Computed values

Compound; Symmetry; System; Theory; Remark; Surface energy [J/m²]
Pd2Te3; P-3m1, #164; (10-10) face, 14.2 Å thin film; DFT (PBEsol); -; 0.6
Nb2Fe; I4/mmm, #139; (100) face, 7.8 Å thin film; r2SCAN+rVV10; doubtful: it includes the strain energy of another functional's geometry; 2.8
RbBrF2; R-3m, #166; (11-20) face, 9.1 Å thin film; DFT (PBEsol); -; 0.1
CuTiGe; Pnma, #62; (010) face, 9.5 Å thin film; PET-MAD-S 1.6 (machine-learned potential); -; 2.0
Rb2LiTiCl6; P-3m1, #164; (10-10) face, 18.1 Å thin film; HSE12s; -; 0.1
Ba2NbN3; C2/c, #15; (001) face, 13.1 Å thin film; r2SCAN+D3(BJ); doubtful: it includes the strain energy of another functional's geometry; 0.9
Au2Ag7Ga2; C2/m, #12; (010) face, 12.0 Å thin film; PET-MAD-S 1.6 (machine-learned potential); -; 1.1
Ti3MoRu2; P4/mmm, #123; (101) face, 11.6 Å thin film; hybrid DFT (HSE06); doubtful: it includes the strain energy of another functional's geometry; 2.8
PdZnF6; R-3, #148; (11-20) face, 5.0 Å thin film; PET-OMat-S+D3(BJ) (machine-learned potential); -; 0.9
orthorhombic YInO3; -; (001) face, 5.5 Å thin film; hybrid DFT (HSE06); -; 1.3
GaAlP2; P21/m, #11; (001) face, 19.3 Å thin film; DFT (LDA); doubtful: it includes the strain energy of another functional's geometry; 0.6
InGaAs2; P-4m2, #115; (100) face, 6.2 Å thin film; PET-MAD-S 1.6 (machine-learned potential); -; 0.7
Ti6BP2; P-62m, #189; (10-10) face, 22.6 Å thin film; BLYP; doubtful: it includes the strain energy of another functional's geometry; 1.8
Y2IrSi; Amm2, #38; (010) face, 4.1 Å thin film; HSE12; doubtful: it includes the strain energy of another functional's geometry; 1.4
BeHfSi; P63/mmc, #194; (11-20) face, 3.7 Å thin film; PET-MAD-S 1.6 (machine-learned potential); -; 2.3
CuClI; P-1, #2; (100) face, 8.1 Å thin film; DFT (LDA); doubtful: it includes the strain energy of another functional's geometry; 0.5
MgTi4O8; F-43m, #216; (001) face, 4.2 Å thin film; DFT (LDA); doubtful: it includes the strain energy of another functional's geometry; 0.9
Sr2PdO4; Pbam, #55; (010) face, 9.8 Å thin film; DFT (r2SCAN); -; 1.6
ScRuSi; P-62m; (10-10) surface, 11.9 Å film; hybrid DFT (HSE06); doubtful: it includes the strain energy of another functional's geometry; 2.4
TaAsTe; Immm, #71; (100) face, 3.6 Å thin film; DFT (r2SCAN); -; 0.9
MgCuP; P63mc; (10-10) surface, 6.8 Å film; DFT (PBEsol); -; 1.3
MgGeN2; I-42d, #122; (110) face, 10.0 Å thin film; rMS-RPBEl; doubtful: it includes the strain energy of another functional's geometry; 1.7
Rh3Sn4; R-3m; (10-11) surface, 3.5 Å film; DFT (r2SCAN); -; 1.0
Hf3ZrIn3; P63/m; (0001) surface, 5.0 Å film; MACE-MPA-0 (machine-learned potential); -; 1.0
Ag2Cr2TiSe6; P-31m, #162; (10-10) face, 10.8 Å thin film; MACE-MPA-0 (machine-learned potential); -; 0.4
Ca2MgS3; P-3m1; (10-10) surface, 10.1 Å film; MS0; doubtful: it includes the strain energy of another functional's geometry; 1.1
YScAg4; P4/mmm; (110) surface, 10.1 Å film; hybrid DFT (HSE06); doubtful: it includes the strain energy of another functional's geometry; 1.1
Ru2Co2NiAl5; Amm2, #38; (010) face, 6.1 Å thin film; DFT (r2SCAN); -; 2.4
Sr3Ga4; Immm, #71; (010) face, 9.4 Å thin film; hybrid DFT (HSE06); doubtful: it includes the strain energy of another functional's geometry; 0.8
RbNa2Bi; Pmmn; (100) surface, 10.9 Å film; r2SCAN+rVV10; -; 0.4
MgHfNiZn; F-43m; (110) surface, 6.7 Å film; DFT (r2SCAN); -; 1.6
α-FeSi2; -; (110) face, 7.6 Å thin film; hybrid DFT (HSE06); doubtful: it includes the strain energy of another functional's geometry; 2.2